## Pd2Ga/ZnO(000-1)
r2SCAN meta-GGA results
areal energy density of the interface: 1.34 J m-2

## Bi/ZnS(001)
r2SCAN meta-GGA results
areal energy density of the interface: 0.86 J m-2

## Au/AlGaN2(10-10)
r2SCAN meta-GGA results
areal energy density of the interface: 1.69 J m-2

## Mo5Si3/InGaAs2(001)
r2SCAN meta-GGA results
areal energy density of the interface: 1.36 J m-2

## YAg on 4H-SiC(000-1)
r2SCAN meta-GGA results
areal energy density of the interface: 1.23 J m-2

## LaSe/Ge(001)
r2SCAN meta-GGA results
areal energy density of the interface: 0.60 J m-2

## NiSi2/Cd2SeTe(110)
r2SCAN meta-GGA results
areal energy density of the interface: 1.02 J m-2

## YSe/GaN(10-10)
r2SCAN meta-GGA results
areal energy density of the interface: -0.01 J m-2

## Nb/AlGaSb2(001)
r2SCAN meta-GGA results
areal energy density of the interface: 0.46 J m-2

## YSb/Cd2SeTe(001)
r2SCAN meta-GGA results
areal energy density of the interface: -0.41 J m-2

## Nb3Sb/Si(110)
r2SCAN meta-GGA results
areal energy density of the interface: 0.23 J m-2

## TiAl on GaSb(001)
r2SCAN meta-GGA results
areal energy density of the interface: 0.70 J m-2

## Ni3Ge/InAlAs2(001)
r2SCAN meta-GGA results
areal energy density of the interface: 1.19 J m-2

## GdSi/In2AsP(110)
r2SCAN meta-GGA results
areal energy density of the interface: -0.19 J m-2

## Ba on In2AsP(110)
r2SCAN meta-GGA results
areal energy density of the interface: -2.30 J m-2

## V3B2/Si(001)
r2SCAN meta-GGA results
areal energy density of the interface: 1.17 J m-2

## Nb3Os/AlSb(001)
r2SCAN meta-GGA results
areal energy density of the interface: 0.73 J m-2

## PtIn2/AlGaN2(0001)
r2SCAN meta-GGA results
areal energy density of the interface: 1.67 J m-2

## YGa/β-Ga2O3(100)
r2SCAN meta-GGA results
areal energy density of the interface: -4.31 J m-2

## VP/GaSb(001)
r2SCAN meta-GGA results
areal energy density of the interface: 1.71 J m-2

## Ta2AlC/AlSb(110)
r2SCAN meta-GGA results
areal energy density of the interface: 1.36 J m-2

## Hf3Rh5/ZnO(0001)
r2SCAN meta-GGA results
areal energy density of the interface: -1.32 J m-2

## PdSi/Si(001), with segregated P
r2SCAN meta-GGA results
areal energy density of the interface: 0.89 J m-2

## BaGe/AlGaN2(10-10)
r2SCAN meta-GGA results
areal energy density of the interface: 1.29 J m-2

## CaSn3/ZnO(0001)
r2SCAN meta-GGA results
areal energy density of the interface: -1.68 J m-2

## AuCu3/GaN(000-1)
r2SCAN meta-GGA results
areal energy density of the interface: 1.52 J m-2

## Cd on AlAs(110)
r2SCAN meta-GGA results
areal energy density of the interface: 0.79 J m-2

## Hf5Ge3/ZnO(000-1)
r2SCAN meta-GGA results
areal energy density of the interface: -3.80 J m-2

## Mo5Si3/Ge(110)
r2SCAN meta-GGA results
areal energy density of the interface: 1.43 J m-2

## Tb/AlP(110)
r2SCAN meta-GGA results
areal energy density of the interface: -1.88 J m-2

## ZrPd3/SiGe(001)
r2SCAN meta-GGA results
areal energy density of the interface: 0.87 J m-2

## RhO2 on 6H-SiC(000-1)
r2SCAN meta-GGA results
areal energy density of the interface: -3.89 J m-2